r2SCAN with HSE06 band edges predicts that W$_\text{Si}$ in c-elemental silicon (best-case growth conditions for incorporation, μ_W = -0.93 eV and μ_Si = 0 eV with the elemental standard states as zero) (remark: a lower state may be missing; not checked against measurements) has a defect formation energy of the +1 charge state for E$_{F}$ at the valence band edge of 4.84 eV.
r2SCAN gives an In atom (bonded to 5 O; 3.78 Å from the defect) at an O vacancy (charge 0; the missing O was bonded to 1 In and 2 Zn; nearest metals Zn at 1.9 Å, In at 1.9 Å, Zn at 2.3 Å, Ga at 2.8 Å and Ga at 3.0 Å) in am-InGaZnO$_{4}$ (remark: such values missed their lab check, which had only other elements; a learned potential made the glass) a QCC C_Q for In-115 of 215 MHz and an EFG tensor asymmetry of 0.62.
ωB97X-D3(BJ) gives gaseous CoI(CO)2⁺ (quartet, cation of: dicarbonyliodocobalt) (remark: a ground state's spin is unsure) an energy of zero-point vibrations of 0.426 eV, a lowest vibrational frequency in the harmonic approximation of 44 cm-1 and a highest harmonic frequency ω$_{max}$ of 2326 cm-1.
r2SCAN predicts that the P6₃mc phase of GaN with 1.39% of its nitrogen atoms replaced by oxygen (6.1×10²⁰ cm⁻³) (periodic charge-neutral doping, pristine r2SCAN lattice constants, SOC not included) (remark: not checked against measurements) has a v$_{doped}$/v$_{undoped}$ (band velocity at the Fermi surface, supercell folding corrected) of 0.98, an unfolded-band spectral weight at k$_{F}$ of 92 %, an O band character at E$_{F}$ of 2.1 % and a pre-doping band weight on the replaced atom at E$_{F}$ of 0.9 %.
r2SCAN predicts that Er-doped polar orthorhombic Hf$_{0.5}$Zr$_{0.5}$O$_{2}$ (Pca2₁) with Er on 18.8% of cation sites and charge-compensating vacancies on 4.69% of O sites (fully relaxed, one Hf$_{13}$Zr$_{13}$Er$_{6}$O$_{61}$ special quasirandom structure (SQS), single-domain, x_1 along the long axis and x_3 along P, with P referenced to fluorite) (remark: not checked against measurements; the polar phase is strongly distorted; a more distorted form of the stress-free polar phase is lower) has a second-order elastic constant C44 of 70 GPa, a second-order elastic constant C55 of 62 GPa and a second-order elastic constant C66 of 86 GPa.
LAK on r2SCAN geometries predicts that an In atom (neighbours O at 2.10, 2.16, 2.20 and 2.32 Å; nearest metal Ga at 3.02 Å; 2.14 Å from the defect) with the most spin in its sphere at an O vacancy (charge +1; the missing O was bonded to 1 In, 1 Ga and 1 Zn; nearest metals Ga at 1.7 Å, Zn at 2.0 Å, In at 2.1 Å, In at 3.2 Å and Zn at 3.5 Å) in amorphous In-Ga-Zn oxide (In:Ga:Zn = 2:3:1) (remark: not checked against measurements; a learned potential made the glass; the isotropic part lacks core polarization; this form is never the stable one in HSE06) has an isotropic part of the ¹¹⁵In hyperfine tensor of 5589 MHz, a smallest-magnitude eigenvalue of the In-115 hyperfine matrix of 5482 MHz, a ¹¹⁵In HFCC (intermediate-magnitude principal component) of 5483 MHz and a ¹¹⁵In A-tensor principal value (largest by absolute value) of 5801 MHz.
r2SCAN+rVV10//rev-vdW-DF2 gives Al(CH$_{2}$CHCH$_{2}$)(CH$_{3}$)* → Al(CH$_{3}$)* + CH$_{2}$CHCH$_{2}$* on Al/Ni-terminated NiAl(110) (remark: this method puts whole depositions too far uphill) a reaction energy with each species adsorbed separately of -0.10 eV.
PBEsol (partly with r2SCAN force constants) + T-matrix and Boltzmann transport predicts that interstitial O in zinc-blende AlP (F-43m) (charge -2, no free-carrier scattering, 1e20 defects/cm³) (remark: the same calculation in r2SCAN missed its lab check on dopants that give free carriers; the defect's scattering is probably a little low) has a lattice thermal conductivity suppression (1 − κ$_{L}$/κ$_{L}$,0) at 300 K of 48 % and an added lattice thermal resistivity Δ(1/κ$_{L}$) at 300 K of 11 m K/kW.
RPBE gives a single Mo adatom on Ta(110) with Si in a quarter of its top layer (remark: the same calculation in r2SCAN+rVV10 missed its lab check on metal adatoms; the added element's arrangement is assumed) an energy change on adsorbing an isolated atom on the surface (negative if bound) of -5.042 eV.
ωB97M-V//ωB97X-D3(BJ) gives gas-phase decomposition of the HfH$_{3}$(SH)⁻ anion to SH⁻ and neutral HfH$_{3}$ (remark: not checked against measurements) an energy of dissociation at 0 K of 2.82 eV.
r2SCAN + T-matrix and Boltzmann transport gives C$_\text{In}$ in bixbyite diindium trioxide (In site of point symmetry C2, +1 charge state, C displaced on relaxation to an interstitial-like position next to the vacated site, excluding scattering by free carriers) (remark: this method missed its lab check on dopants that give free carriers; the defect's scattering is probably a little low; rough, as an atom is too loosely held to be harmonic) a defect density threshold for 10% suppression of κ$_{ph}$ at T = 300 K of 1.6e+19 cm^-3 and a defect density threshold for 50% suppression of κ$_{ph}$ at T = 300 K of 2.8e+20 cm^-3.
rev-vdW-DF2 predicts that the band of the C-H stretch of CH3 bonded to N (the 2nd highest in wavenumber of 3 such; 3 modes per cell) at the reacting site after the step N-H* + SiMe2(NMe2)2 → N-SiMe(NMe2)2* + CH4 on β-Si$_{3}$N$_{4}$(0001) with NH$_{2}$ and NH coverages of 6.0 and 6.0 nm⁻² (supercell cross-section 1.5 nm²) (remark: not checked against measurements; the product may have lower forms) has an infrared intensity per cell for polarization perpendicular to the surface of 22 km/mol.
r2SCAN on HSE06 geometries gives Ti$_\text{Hf}$ in monoclinic hafnium(IV) oxide (charge +1, spin 1/2, about C1 symmetry, nucleus: Ti with 7 O at 1.88 to 2.24 Å, part of the defect, 2.07 Å from the atom with the most spin) a Voronoi atomic spin population ρ of -0.034 electrons.
r2SCAN predicts that the Si adatom on the Si termination of C40-TaSi$_{2}$(10$\bar{1}$1) (most stable rearrangement of the surface atoms found with 1×1 periodicity) (remark: not checked against measurements) has a jump attempt frequency across [010] in Vineyard's harmonic transition state theory of 7.2 THz and a size of the imaginary frequency along the reaction coordinate at the transition state, jump across [010] of 2.0 THz.
rev-vdW-DF2//r2SCAN+rVV10 predicts that the reaction N-H* + HfCpCl3 → N-HfCl3* + CpH (HfCpCl3 = trichloro(cyclopentadienyl)hafnium) on AlN(0001), with NH2 on three in four of the top Al atoms and NH3 on the rest (1.00 nm² cell) (remark: r2SCAN+rVV10 missed its lab check on barriers; the polar slab has an unscreened field; the saddle may be that of another motion) has a barrier height measured from the adsorbed state of 1.55 eV and a TS energy relative to separated reactants of 0.99 eV.
ωB97M-V//r2SCAN+rVV10 gives the reaction SnCl4(g) + H* → SnCl3* + HCl(g) (exchange with a surface group; the two bonds swap partners) at a surface Ge atom next to Si on (2×1) phase of H-covered Si(001) (periodic surface cell, 2.36 nm²) (remark: not checked against measurements) a reactant adsorption energy (negative if bound) of -0.48 eV, a reaction energy from separated reactants to separated products of -0.57 eV, an E(adsorbed products) − E(separated reactants), before desorption of -0.84 eV and an energy required to desorb the gaseous product of 0.27 eV.